First-principles data

| formula | space group | case | functional | remark | result | experimental value |
|---|---|---|---|---|---|---|
| AgCu2Sn4 | R-3m | - | HSE06 | doubtful: it includes the strain energy of another functional's geometry | heat of formation 0.04 eV atom⁻¹ | - |
| monoclinic CoTeI | C2/m, No. 12 | - | r2SCAN+rVV10 | - | mean interlayer distance 6.288 angstrom | - |
| B-Nb2O5 | C2/c | Pb substituting for Nb, 1 in 8 | BEEF-vdW | - | theoretical largest energy gap near the Fermi level 1.994 eV; theoretical energy of the lowest unoccupied state relative to the highest occupied state 0.327 eV | undoped Nb2O5 (amorphous): band gap = 3.4 eV |
| monoclinic WPt3Ni | C2/c, No. 15 | - | SevenNet-0 (machine-learned potential) | without LO-TO splitting | highest phonon wavenumber at q = 0 (without LO–TO splitting) 165 cm^-1 | - |